Formula; Symmetry; Functional; Result
MgIn(BO3)2; R-3; r²SCAN; "plasma frequency ω_p 1.66 eV; √⟨v_F²⟩ 1.82 ×10⁵ m/s; ρ_0 × λ 35.3 ×10⁻¹⁶ Ω m²; lowest free-carrier plasma energy 0.62 eV; maximum plasma energy ħω_p 1.98 eV; best-axis ρλ 25.4 ×10⁻¹⁶ Ω m²"
BiInS2; R-3m; r2SCAN+rVV10; "plasma frequency ω_p 4.44 eV; √⟨v_F²⟩ 12.1 ×10⁵ m/s; ρ_0 × λ 30.2 ×10⁻¹⁶ Ω m²; lowest free-carrier plasma energy 0.79 eV; maximum plasma energy ħω_p 5.41 eV; best-axis ρλ 20.3 ×10⁻¹⁶ Ω m²"
LaPd5Ag2; I4/mmm; r²SCAN; "plasma frequency ω_p 3.79 eV; √⟨v_F²⟩ 6.36 ×10⁵ m/s; ρ_0 × λ 23.5 ×10⁻¹⁶ Ω m²; lowest free-carrier plasma energy 3.69 eV; maximum plasma energy ħω_p 3.98 eV; best-axis ρλ 22.2 ×10⁻¹⁶ Ω m²"
Mg2SnBi; P4/mmm; r2SCAN+rVV10; "plasma frequency ω_p 9.24 eV; √⟨v_F²⟩ 14.3 ×10⁵ m/s; ρ_0 × λ 8.54 ×10⁻¹⁶ Ω m²; lowest free-carrier plasma energy 7.52 eV; maximum plasma energy ħω_p 9.99 eV; best-axis ρλ 7.58 ×10⁻¹⁶ Ω m²"
LaPd2In4; Pnma; r²SCAN; "plasma frequency ω_p 3.89 eV; √⟨v_F²⟩ 6.06 ×10⁵ m/s; ρ_0 × λ 20.6 ×10⁻¹⁶ Ω m²; lowest free-carrier plasma energy 2.37 eV; maximum plasma energy ħω_p 5.50 eV; best-axis ρλ 10.8 ×10⁻¹⁶ Ω m²"
Sc4RuIr; P4/mmm; r²SCAN; "plasma frequency ω_p 3.45 eV; √⟨v_F²⟩ 3.73 ×10⁵ m/s; ρ_0 × λ 17.4 ×10⁻¹⁶ Ω m²; lowest free-carrier plasma energy 2.28 eV; maximum plasma energy ħω_p 5.03 eV; best-axis ρλ 9.65 ×10⁻¹⁶ Ω m²"
Pt12Si5; I4/m; r²SCAN; "plasma frequency ω_p 3.24 eV; √⟨v_F²⟩ 4.00 ×10⁵ m/s; ρ_0 × λ 20.1 ×10⁻¹⁶ Ω m²; lowest free-carrier plasma energy 2.96 eV; maximum plasma energy ħω_p 3.38 eV; best-axis ρλ 18.6 ×10⁻¹⁶ Ω m²"
Ag7Se3S; Cm; r²SCAN; "plasma frequency ω_p 1.89 eV; √⟨v_F²⟩ 2.79 ×10⁵ m/s; ρ_0 × λ 43.3 ×10⁻¹⁶ Ω m²; lowest free-carrier plasma energy 0.88 eV; maximum plasma energy ħω_p 2.58 eV; best-axis ρλ 24.0 ×10⁻¹⁶ Ω m²"
PdAu6; P4/mmm; r²SCAN; "plasma frequency ω_p 6.27 eV; √⟨v_F²⟩ 10.1 ×10⁵ m/s; ρ_0 × λ 13.1 ×10⁻¹⁶ Ω m²; lowest free-carrier plasma energy 6.13 eV; maximum plasma energy ħω_p 6.33 eV; best-axis ρλ 13.1 ×10⁻¹⁶ Ω m²"
CuZnSe2; P3m1; r²SCAN; "plasma frequency ω_p 3.28 eV; √⟨v_F²⟩ 4.38 ×10⁵ m/s; ρ_0 × λ 20.6 ×10⁻¹⁶ Ω m²; lowest free-carrier plasma energy 2.71 eV; maximum plasma energy ħω_p 3.53 eV; best-axis ρλ 17.5 ×10⁻¹⁶ Ω m²"
Ca2PdCu3P4; P-4m2; r²SCAN; "plasma frequency ω_p 4.16 eV; √⟨v_F²⟩ 5.32 ×10⁵ m/s; ρ_0 × λ 16.9 ×10⁻¹⁶ Ω m²; lowest free-carrier plasma energy 3.32 eV; maximum plasma energy ħω_p 4.53 eV; best-axis ρλ 14.7 ×10⁻¹⁶ Ω m²"
SrBiSb2; P4/mmm; r2SCAN+rVV10; "plasma frequency ω_p 7.00 eV; √⟨v_F²⟩ 10.7 ×10⁵ m/s; ρ_0 × λ 11.4 ×10⁻¹⁶ Ω m²; lowest free-carrier plasma energy 6.59 eV; maximum plasma energy ħω_p 7.20 eV; best-axis ρλ 10.8 ×10⁻¹⁶ Ω m²"
Ba2MnScO6; Fm-3m; r2SCAN+U; "plasma frequency ω_p 2.01 eV; √⟨v_F²⟩ 2.30 ×10⁵ m/s; ρ_0 × λ 29.0 ×10⁻¹⁶ Ω m²; spin polarisation of the current -100 %"
SrHfTiIr2; I-4m2; r²SCAN; "plasma frequency ω_p 2.71 eV; √⟨v_F²⟩ 2.82 ×10⁵ m/s; ρ_0 × λ 22.5 ×10⁻¹⁶ Ω m²; lowest free-carrier plasma energy 2.53 eV; maximum plasma energy ħω_p 3.05 eV; best-axis ρλ 17.5 ×10⁻¹⁶ Ω m²"
UIrGa; P-62m; r²SCAN; "plasma frequency ω_p 0.92 eV; √⟨v_F²⟩ 1.16 ×10⁵ m/s; ρ_0 × λ 77.2 ×10⁻¹⁶ Ω m²; lowest free-carrier plasma energy 0.88 eV; maximum plasma energy ħω_p 1.00 eV; best-axis ρλ 59.4 ×10⁻¹⁶ Ω m²"
W2CoIr5; Amm2; r²SCAN; "plasma frequency ω_p 2.60 eV; √⟨v_F²⟩ 2.35 ×10⁵ m/s; ρ_0 × λ 19.8 ×10⁻¹⁶ Ω m²; lowest free-carrier plasma energy 2.28 eV; maximum plasma energy ħω_p 2.87 eV; best-axis ρλ 15.4 ×10⁻¹⁶ Ω m²"